DFT results

Compound  Symmetry  Method  Calculated min. direct gap [eV]  m_h* (harmonic average over directions) [m₀]
Ca2Mg2AsS2Cl  Imm2, No. 44  HSE06  2.820  0.580